First-principles data

La2Rh4PtGe3 (P-4m2) | r²SCAN | electric field gradient (EFG) Vzz at lanthanum nuclei: 3.44 ×10²¹ V/m² | La-site field-gradient asymmetry parameter: 0.49 | magnitude of e²qQ/h at the La site: 17.1 MHz | highest La NQR frequency: 3.58 MHz
Ba₃InAlGe₂ (Imm2) | r²SCAN | absorption cross section per unit volume of a small sphere in water from 400 to 700 nm: 13 μm²/μm³ | absorption cross section per unit volume of a small sphere in water from 700 to 1350 nm: 4.4 μm²/μm³
Ba₂Ga₂As₂P (C2/m) | r2SCAN+rVV10 | E_f: -0.88 eV atom⁻¹
Fe₆RhIr (P4/mmm) | r²SCAN | magnetic moment: 2.40 μ_B/atom